compound; space group; method; remark; surface energy [J/m²]
KGa3Al2SnP6(11-22); P3m1, #156; r2SCAN; may be polar; 0.9